formula, system, theory, remark, log10 uptake rate on Ru(0001) minus log10 uptake rate on Si3N4 at 150 °C, log10 uptake rate on Ru(0001) minus log10 uptake rate on Si3N4 at 250 °C, log10 uptake rate on Ru(0001) minus log10 uptake rate on Si3N4 at 350 °C
Ru(0001) (bare) against a-Si3N4 terminated by NH2 at 4.3 per nm² and NH at 4.3 per nm², "initial uptake of tris(acetylacetonato)rhodium with no inhibitor, p_precursor = 10 Pa", transition-state theory on r2SCAN+rVV10 (no better than guessing on published processes), "this method missed its lab check on sticking probabilities; first steps on ideal surfaces, not a film's selectivity; one patch of a glass that a learned potential made; the slab has a lower form; this approach missed its lab check on selectivity; uptake on Ru(0001) may be too high; uptake on Si3N4 may be too low", 15.3, 13.4, 12.3